Calculated properties

SrLaTe2 [R-3m] / r²SCAN+rVV10 / La–Te nearest-neighbor distance: 3.26 Å / Sr–Te nearest-neighbor distance: 3.29 Å
ThHfCo2H6 [R-3m] / r2SCAN / N(EF) with SOC: 0.07 per eV per atom
C₃₂H₂₈Ag₂F₂N₂O₄ [P-1] / r²SCAN+rVV10 / conduction-band effective mass: 5.10 m₀
Ba₃IrNdO₆ [R-3c] / r2SCAN / ΔHf: -2.63 eV atom⁻¹
TaNb5Mo4 [P4/mmm] / r2SCAN / interband imaginary permittivity ε″ at 0.5 eV: 96 / interband imaginary permittivity ε″ at 0.75 eV: 45 / interband imaginary permittivity ε″ at 1 eV: 27 / interband imaginary permittivity ε″ at 1.25 eV: 25 / interband imaginary permittivity ε″ at 1.5 eV: 25 / interband imaginary permittivity ε″ at 2 eV: 22
O₆RbSe₂Y [Pnma] / r²SCAN shifted to the HSE06 gap / lowest photon energy with direct absorption coefficient α_dir ≥ 1 μm⁻¹: 5.96 eV / calculated onset–gap separation (E_onset − E_gap): 0.22 eV / lowest photon energy with direct absorption coefficient α_dir ≥ 10 μm⁻¹: 6.11 eV / α_direct at λ = 589 nm: 0.00 per μm / ideal solar cell efficiency for a 0.5 μm thick absorber with direct absorption only: 0.0 %
GeScTa [P4/nmm] / r2SCAN / size of the Ta NMR quadrupolar coupling CQ: 599 MHz / highest Ta NQR frequency: 128 MHz / Vzz(Ge): -2.21 ×10²¹ V/m² / (Vxx − Vyy)/Vzz at the Ge site: 0.00 / size of the Ge NMR quadrupolar coupling CQ: 10.5 MHz / highest Ge NQR frequency: 1.74 MHz
HfRhGa2 [Cmcm] / r2SCAN / Rh–Ga nearest-neighbor distance: 2.51 Å / Hf–Rh nearest-neighbor distance: 2.74 Å
Ca₅Rh₂Zn₅ [C2/m] / r2SCAN / C_abs/V of a small sphere in water (400–700 nm): 27 μm²/μm³ / C_abs/V of a small sphere in water (700–1350 nm): 6.4 μm²/μm³
Sc3RuZn8 [R3m] / r2SCAN / average Bader volume of Sc: 11.7 Å³ / average Bader volume of Ru: 21.5 Å³ / average Bader volume of Zn: 16.1 Å³
BaAg3Bi2 [C2/m] / r²SCAN+rVV10 / Vzz(Ba): -0.95 ×10²¹ V/m² / (Vxx − Vyy)/Vzz at the Ba site: 0.17 / size of the Ba NMR quadrupolar coupling CQ: 5.44 MHz / highest Ba NQR frequency: 2.73 MHz
La3Pd5 [P-62m] / r2SCAN / C_abs/V of a small sphere in water (400–700 nm): 15 μm²/μm³ / C_abs/V of a small sphere in water (700–1350 nm): 7.8 μm²/μm³